Computed values

Task: estimate the r2SCAN+rVV10 result for HCl/hydroxylated β-Ga2O3(010) (HCl coverage 5.8 nm⁻², initial terminal OH 5.8 nm⁻², initial bridging OH 5.8 nm⁻²) (in-plane supercell area: 1.37 nm2) (remark: a rebuilt layer, which a real surface needn't reach; from a provisional projection).
Answer: initial mean ICOHP of intact Ga–O backbonds, surface Ga later bonded to 1 added Cl -4.82 eV and back-bond strength as mean ICOHP after modification, intact Ga–O bonds of surface Ga bonded to 1 added Cl -4.55 eV

Task: estimate the r2SCAN+rVV10 result for amorphous SiO2 with F (rearranged, 5.5 HF adsorbed per nm²) (in-plane supercell area: 1.45 nm2) (remark: a rebuilt layer, which a real surface needn't reach; from a provisional projection; one patch of a glass that a learned potential made).
Answer: initial mean ICOHP of intact Si–O backbonds, surface Si later bonded to 1 added F -9.04 eV and back-bond strength as mean ICOHP after modification, intact Si–O bonds of surface Si bonded to 1 added F -9.33 eV

Q: What does r2SCAN+rVV10 give for a rearranged form of amorphous Al2O3 with F, after adsorbing 0.9 HF per nm² (1.11 nm² cell) (remark: a rebuilt layer, which a real surface needn't reach; from a provisional projection; one patch of a glass that a learned potential made)?
A: The initial mean ICOHP of intact Al–O backbonds, surface Al later bonded to 1 added F is -5.50 eV and the back-bond strength as mean ICOHP after modification, intact Al–O bonds of surface Al bonded to 1 added F is -5.39 eV.

Task: estimate the r2SCAN+rVV10 result for HCl-treated amorphous HfO2 (bare before treatment, 7.5 HCl/nm² adsorbed) (in-plane supercell area: 1.20 nm2) (remark: a rebuilt layer, which a real surface needn't reach; from a provisional projection; one patch of a glass that a learned potential made).
Answer: initial mean ICOHP of intact Hf–O backbonds, surface Hf later bonded to 1 added Cl -4.74 eV and back-bond strength as mean ICOHP after modification, intact Hf–O bonds of surface Hf bonded to 1 added Cl -4.62 eV

Q: What does r2SCAN+rVV10 give for HBr-treated amorphous InGaZnO4 (bare before treatment, 7.7 HBr/nm² adsorbed) (in-plane supercell area: 1.16 nm2) (remark: a rebuilt layer, which a real surface needn't reach; from a provisional projection; one patch of a glass that a learned potential made)?
A: The pre-modification ⟨ICOHP(In–O)⟩ over unbroken backbonds of outward-displaced surface In coordinated by 3 added Br is -5.23 eV and the average ICOHP of the intact In–O back bonds after modification for a lifted surface In atom bonded to 3 added Br is -3.56 eV.